Simulation summary

Within PET-MAD-S 1.6 (machine-learned potential), BaPtSi3 in I4mm, No. 107 (uniaxially strained by -1% along [001]) is found to have a min. optical phonon freq. at Γ (imag. as negative) of 115.7 cm⁻¹.